Computed values

| Formula | Symmetry | Case | Theory | Remark | Result |
|---|---|---|---|---|---|
| phenol adsorbed on hydroxylated monoclinic ZrO2(-111), with 4.5 bridging OH per nm² | - | coverage 0.75 per nm², intact | HSE06-D3//r2SCAN+rVV10 | not checked against measurements; at best metastable, as a reacted form is lower in r2SCAN+rVV10; a bond of the surface opens | adsorption energy (negative if bound) -1.72 eV |
| bare AlN(10-10) | - | band of the skeletal bend at Al bonded to four N (mixed with the antisymmetric Al-N stretch of N bonded to three Al and Si; skeletal bend at Si bonded to three C and N; the lower in wavenumber of 2 such; one mode per cell) at the reacting site after the step SiMe3(NMe2) → SiMe3* + NMe2*, supercell cross-section 0.9 nm² | r2SCAN+rVV10 | the product may have lower forms | harmonic wavenumber 610 cm-1 |
| GeAsSe | Pnna | Cl on Se's site | DD-RSH-CAM | - | distance from the Cl atom to its nearest neighbour, Ge (charge +1) 2.32 Å; displacement of the Cl atom from the lattice site (charge +1) 0.28 Å; distance from the Cl atom to its nearest neighbour, Ge (charge -1) 2.19 Å; displacement of the Cl atom from the lattice site (charge -1) 0.15 Å |
| monoclinic (P21/c) Hf0.5Zr0.5O2 with La on 3.12% of the cation sites, Al on 3.12% of the cation sites and compensating vacancies on 1.56% of the O sites | - | stress-free, one quasi-random Hf15Zr15LaAlO63 cell | r2SCAN+rVV10 | - | monoclinic angle 98.8 degrees; volume per cation site 34.76 Å³ |
| lone cobalt atom on a free-standing one-layer InSe membrane with one missing Se atom in the top face | - | - | rev-vdW-DF2 on r2SCAN+rVV10 geometries | the same calculation in r2SCAN+rVV10 missed its lab check | binding energy (at its deepest site, against the free atom, positive if bound) 4.50 eV; energy relative to the free atom (at the transition state for passing through) -2.48 eV |
| ScF3(s) | Pm-3m | etch reaction ScF3(s) + 2 HI(g) → ScFI2(g) + 2 HF(g) | RPBE//r2SCAN+rVV10 | only r2SCAN+rVV10 has a lab check's verdict | overall reaction energy per atom removed 2.95 eV |
| 4H-SiC | P63mc | pair made of an interstitial oxygen atom and a silicon antisite on the carbon site (O_i–Si_C), 4H polytype, charge +2, C1 symmetry, local vibrational mode: the 5th highest of 5, shared by the defect's O and Si, in a phonon gap | r2SCAN | its lab check passed, but had no case like this | isotope shift of the harmonic wavenumber (³⁰Si in place of ²⁸Si at the defect's Si) -3.8 cm-1; isotope shift of the harmonic wavenumber (³⁰Si in place of ²⁸Si at a Si 2.19 Å from the defect's Si) -1.5 cm-1 |
| Co | P63/mmc | free-standing 0.45 nm diameter [0001] nanowire, 6 atoms per repeat | r2SCAN on rescaled PBEsol geometries | a lower magnetic state may have been missed | largest atomic magnetic moment 2.09 μB; net sum of the atomic magnetic moments (per 6-atom cell) 12.54 μB |
| SiO2 on Si(001) under 1.5% biaxial compression | - | Si atom (bonded to 1 H at 1.47 Å and 3 O at 1.61 to 1.63 Å; 3.6 Å into the amorphous SiO2 from the interface) in a stack | r2SCAN ΔSCF on HSE06 geometries | atoms' shifts narrowly missed their lab check; one small model of the interface; the frozen core made Si's shifts 12% too large in test molecules; includes this model's interface dipole | core-level Si 2p binding-energy shift (relative to the mean line inside the Si) 3.70 eV |
| m-HfO2 | - | bromine-on-oxygen substitution (Br_O), q = +3, 3-fold coordinated O site, host O–Hf bond lengths 2.04–2.14 Å | r2SCAN | - | Bader charge of O (one atom 2.8 Å from the defect's centre) -1.34 e; Bader charge of O (mean over 2 atoms 2.9 Å from the defect's centre) -1.33 e; Bader charge of O (one atom 3.0 Å from the defect's centre) -1.35 e; Bader charge of O (one atom 3.2 Å from the defect's centre) -1.35 e; Bader charge of Hf (one atom 3.3 Å from the defect's centre) 2.64 e; Bader charge of O (mean over 2 atoms 3.4 Å from the defect's centre) -1.29 e |
| reaction MoO2I2* + H* → MoO2I* + HI* on the Mo(110) surface | - | - | RPBE//rev-vdW-DF2 | no saddle, and the path may rise further | energy of the proposed path's top above the separately adsorbed reactants 2.20 eV |
| a-Si3N4 with 4.3 NH2/nm² and 4.3 NH/nm² | - | reaction Mo(CO)6 → Mo(CO)5* + CO at a full inhibitor layer of pivalic acid (bound by tBuCOOH + NH2* → C5H9O2* + NH3; 3.4 per nm²), A = 1.16 nm², P = 10 Pa | transition-state theory on ωB97M-V//r2SCAN+rVV10 | not checked against measurements; from a constrained structure, not a true saddle; its edge-sharing tetrahedra may be unusually reactive; one patch of a glass that a learned potential made; the slab has a lower form; with estimated vibrations | log10 of the rate constant of the reaction from the adsorbed state in s⁻¹ (250 °C) -45.5 |
| amorphous GaZnO_x (Ga/Zn = 5/1) | - | Ga atom (bonded to 4 O at 1.81 to 1.94 Å), defect-free, melt-quenched sample 1 | r2SCAN | such values missed their lab check; a learned potential made the glass | quadrupole coupling C_Q of ⁷¹Ga -20.0 MHz; field-gradient asymmetry η 0.80 |
| amorphous H12Si108 (a-Si:H, 10 at.% H) | - | reaction Si-Si + H2O → Si-OH + H-Si of one molecule with one Si-Si bond, at one 2.45 Å bond picked for a low transition state, with the attacked Si bonded to 1 H and 3 Si, and the leaving Si to 4 Si at angles of 109°, 119° and 122° to the bond | r2SCAN+rVV10 | this method missed its lab check on reaction energies; a learned potential made the glass; some cells of the glass have a lower form; includes a settling of the glass itself | free energy of reaction (each gas at 1 bar, 25 °C) -1.58 eV; free energy of reaction (each gas at 1 bar, 400 °C) -1.03 eV; free energy of reaction (each gas at 1 bar, 900 °C) -0.34 eV |
| non-crystalline In–Ga–Zn oxide with [In]:[Ga]:[Zn] = 2:1:2 | - | Ga atom (bonded to 4 O; 3.94 Å from the defect) at an O vacancy holding one H (charge +1; as H on metal; the missing O was bonded to 2 In and 2 Zn; nearest metals Zn at 1.8 Å, Zn at 1.9 Å, In at 2.2 Å, In at 2.6 Å and Ga at 3.4 Å) | r2SCAN | not checked against measurements; a learned potential made the glass; without the cell's charged background, about 0.2 eV higher per unit of positive charge; with the core hole its sign may differ | initial-state Ga 1s binding-energy shift (relative to its element's mean in the defect-free film) -0.11 eV; initial-state Ga 1s binding-energy shift (relative to the same atom without the defect) -0.03 eV |
| amorphous Al2O3 with 7.2 OH per nm² | - | reaction [C2F3O2]* + Mo(CO)6 → [C2F3O2]Mo(CO)5* + CO at a full inhibitor layer of CF3COOH (bound by CF3COOH + OH* → C2O2F3* + H2O; 3.6 per nm²), 1.11 nm² cell | ωB97M-V//r2SCAN+rVV10 | not checked against measurements; one patch of a glass that a learned potential made; the separated products may be too high; the slab has a lower form | reaction energy (from the separated reactants to the separated products) 0.51 eV |